Calculated properties

| Formula | Case | Method | Remark | Standard Gibbs free energy change at 25 °C [kJ/mol] |
|---|---|---|---|---|
| aqueous conversion of [Pb(C2HO4)(H2O)2]⁺ (distorted seesaw, singlet, ligand bound by 2 carboxyl O, protonated at carboxyl O) to [Pb(C2HO4)(H2O)4]⁺ (square pyramidal, singlet, ligand bound by 1 carboxyl O, protonated at carboxyl O) | balanced by liquid water; ligand, in any protonation state: oxalate | PBE0-D3(BJ)/SMD//B3LYP-D4 with no outer waters | not checked against measurements | 15.9 |
| aqueous conversion of [Zr(C7H5O3)(OH)3(H2O)2] (octahedral, singlet, ligand bound by 1 carboxyl O, protonated at phenolic O) to [Zr(C7H5O3)(OH)3(H2O)3] (capped octahedral, singlet, ligand bound by 1 carboxyl O, protonated at phenolic O) | balanced by liquid water; ligand, in any protonation state: salicylate | ωB97M-V/SMD//B3LYP-D4 with 12 explicit outer waters and a learned potential's vibrations | not checked against measurements; unsure by about 10 kJ/mol | 36.0 |